First-principles data

Calculations on polar orthorhombic (Pca21) Hf0.5Zr0.5O2 with Ca on 6.25% of the cation sites and compensating vacancies on 3.12% of the O sites ((111) film at 0% biaxial strain, one quasi-random Hf15Zr15Ca2O62 cell, lowest unconstrained path found for polarization reversal in 32 formula units) with HSE06 on r²SCAN+rVV10 geometries (remark: not checked against measurements) yield a polarisation switching barrier of 38.3 meV per formula unit.
With HSE06 on r²SCAN geometries, we obtain for an In atom (bonded to 5 O at 2.04 to 2.41 Å) in non-crystalline In-Zn oxide of metal composition In:Zn = 5:1 (defect-free, quenched sample 7) (remark: such values missed their lab check, which had only other elements; a learned potential made the glass) a ¹¹⁵In C_Q of 162 MHz.